Formula; Case; Theory; Remark; Result
tetragonal P42/nmc Hf0.5Zr0.5O2 with Sn substituting 6.25% of the cations; σ = 0, single SQS configuration, Hf15Zr15Sn2O64; r2SCAN+rVV10; -; "effective coordination number (ECN) of O 3.2; mean interatomic distance from O to its bonded neighbors 2.137 Å"
the aqueous cleavage of the Si-O bond of Si(OSiH3)2(OCH3)-OSiH3 (a cluster model of SiO2) by F⁻; 3 further explicit waters, etchant at 1 mol/L, associative path; ωB97M-V/SMD//B3LYP-D4; this method missed its lab check; "largest free energy barrier at 25 °C measured from the reactants or any preceding minimum 78.6 kJ mol⁻¹; common logarithm of the transition-state theory (TST) rate per bond per second in 1 molar etchant at 25 °C -1.0; log_10 of the second-order transition-state theory rate constant per bond in M⁻¹ s⁻¹ (25 °C, dilute limit) -1.0"
gaseous Ru(chd)(CO)2; name: dicarbonyl(1,3-cyclohexadiene)ruthenium; ωB97X-D3(BJ); -; "minimum Ru–C distance between central atom and ligand 1.895 Å; longest Ru–C distance from the central atom to a ligand 2.217 Å; C–Ru–C valence angle 97 degrees; smallest C-Ru-chd angle 122 degrees; largest C-Ru-chd angle 124 degrees"
gas-phase ligand-exchange reaction AlH(CH3)2 + SiCl4 → AlH(CH3)Cl + SiCl3CH3; -; ωB97M-V//ωB97X-D3(BJ); not checked against measurements; enthalpic barrier at 298 K from infinitely separated reactants along the singlet reaction path 76.2 kJ mol⁻¹
gaseous Fe(mmp)3; mmp: 1-methoxy-2-methyl-2-propoxo; ωB97M-V//PBE0-D3(BJ); -; energy of the quartet relative to the sextet 51.4 kJ/mol
gaseous TaOI; name: iodooxotantalum; PBE0-D3(BJ)//ωB97X-D3(BJ); "not checked against measurements; a ground state's spin is unsure; probably a little low, as the bonds to iodine come out too short"; VEA 1.66 eV
short-circuited Pt(001)/PbTiO3(001)/Pt(001) capacitor with a tetragonal P4mm film; TiO2-terminated film of 17 cation planes under -3% biaxial strain, fcc Pt electrodes coherently strained to the film, sharp interfaces, monodomain; TASK on r2SCAN+rVV10 geometries; not checked against measurements; E_⊥ in the film (normal to the film plane, negative if opposing P) 0.3 MV/cm
C–Sc pair (neutral atoms, isolated); lowest-energy electronic solution found, classical scattering integral over the repulsive part of the pair potential, energy as E_CM; scalar-relativistic ωB97M-V; not checked against measurements; "transport cross section at 100 eV 1.92 Å²; transport cross section at 300 eV 1.11 Å²; transport cross section at 1000 eV 0.469 Å²; transport cross section at 3000 eV 0.184 Å²"
perovskite BaTiO3 supercell of 8 formula units with 1 Ti replaced by Sc and another 1 by Ta; lowest-energy configuration found, relaxed to zero stress, space group Cm; r2SCAN+rVV10; not checked against measurements; "⟨Sc–X⟩ bond length 2.104 Å; smallest nearest-neighbor distance around Sc 2.095 Å; ECN of Sc 6; maximum Sc displacement from the ideal position 0.05 Å; maximum O displacement from the ideal position 0.11 Å"
densified amorphous SiO2; one NO molecule, at one cell's bottleneck, in a ring of 7 Si and 7 O atoms, centred 1.9 Å from the nearest atom of the undisturbed glass, closest contact N to O 2.23 Å, at the transition state; r2SCAN+rVV10; "the glass is a bond-switching model; the search can miss sites where the gas takes an electron or reacts; a lower path may be missing"; "net AIM charge on the molecule -0.08 e; molecular spin population as a fraction of that of the isolated molecule 0.96; length of the intramolecular bond (r_intra) 1.168 Å; displacement of the most displaced atom of the amorphous host 0.49 Å; strain energy stored in the glass 1.00 eV"
amorphous HfO2 with 6.7 OH per nm²; S atom (bonded to H and C, and to Hf of the surface) of intact adsorbed MeSH, coverage 0.84 per nm²; HSE06 ΔSCF on r2SCAN+rVV10 geometries; "not checked against measurements; one small patch, and a learned potential made the glass"; core-level S 2p3/2 binding-energy shift (relative to S bonded to H and C in gaseous MeSH) -0.94 eV
bare Ru(0001) vs. methylated a-SiO2 as a SiOCH model (2.8 nm⁻² Si-CH3, 1.4 nm⁻² OH); "initial uptake of tricarbonyl(trimethylenemethane)ruthenium after the inhibitor acetic acid (100 Pa; a full layer wherever it stays), gas-phase precursor at a pressure of 10 Pa"; transition-state theory on r2SCAN+rVV10 (no better than guessing on published processes); "this method missed its lab check on sticking probabilities; first steps on ideal surfaces, not a film's selectivity; one patch of a glass that a learned potential made; the slab may have a lower form; this approach missed its lab check on selectivity; uptake on Ru(0001) is rough; uptake on SiOCH may be too high"; "log10 of the relative uptake rate on Ru(0001) versus SiOCH at 150 °C -9.0; log10 of the relative uptake rate on Ru(0001) versus SiOCH at 250 °C -7.4; log10 of the relative uptake rate on Ru(0001) versus SiOCH at 350 °C -6.3"
heavily doped InP (F-43m) with 3.12% substitution of In by Si ([Si] = 6.1×10²⁰ cm⁻³); ordered doping with neutral centers, lattice parameters constrained to undoped r2SCAN+rVV10 values, excluding spin-orbit coupling; DFT (r2SCAN); the same calculation in HSE06 missed its lab check; calculated carrier-induced bandgap shift at matched electron density (undoped host, uniform neutralising background) -0.010 eV
BF + O⁻ channel of DEA to gaseous BOF; -; ωB97M-V//ωB97X-D3(BJ); not checked against measurements; thermodynamic threshold (T = 0 K) 5.89 eV
hydroxylated wurtzite ZnO(0001) (5.6 bridging OH/nm²); "C atom (in C2F3O2; bonded to 2 O and C) of the adsorbed product of the step OH* + CF3COOH → O2CCF3* + H2O, adsorbate coverage of 0.92 per nm²"; r2SCAN ΔSCF on r2SCAN+rVV10 geometries; "its lab check passed, but had no case like this; the slab has an unscreened polarization field; the slab's own field lowers the top's lines by roughly 0.2 eV against the substrate's; the product may have lower forms; less sure, as electrons probably drifted into a level that the hole pulls down"; C 1s BE (vs. E_vac of the adsorbate-free surface, one-point calibration to experiment) 292.16 eV
surface formed by adsorbing HCl on bare rutile SnO2(110) at an areal density of 7.0 nm⁻²; surface unit cell of 1.29 nm²; r2SCAN+rVV10; "a rebuilt layer, which a real surface needn't reach; sensitive to the slab's thickness"; vacuum potential energy step change from the unmodified surface, relative to the deep-slab potential 0.36 eV